First-principles data

optB88-vdW//rev-vdW-DF2 gives the step in which adsorbed CH₃CH₂C(O)CHCCHCHCH and adsorbed O react to give adsorbed CH₃CHC(O)CHCCHCHCH and adsorbed OH on Ru(0001) (remark: not checked against measurements) a ΔE_rxn (species adsorbed separately) of 0.19 eV.

rev-vdW-DF2 gives the conversion of surface-bound Zn(C₂H₅)₂F and MoOF₃ into surface-bound MoO(C₂H₅)F₃ and Zn(C₂H₅)F on Mo(110) (remark: this method puts whole depositions too far uphill; a bond is so stretched that an adsorbate may be little more than its pieces) a ΔE_rxn (species adsorbed separately) of 0.00 eV.

RPBE//r2SCAN+rVV10 predicts that the reaction O-SiMe2(NMe2)* + O → O-SiMe2(NMeCH2)* + OH (hydrogen abstraction by a radical; following O-H* + SiMe2(NMe2)2 → O-SiMe2(NMe2)* + HNMe2; the grafted Si is bonded to one O of the surface) on α-cristobalite SiO2(101) with 4.9 single silanols per nm² (1.63 nm² cell) (remark: not checked against measurements) has an E_rxn (separated products vs. separated reactants) of -0.66 eV.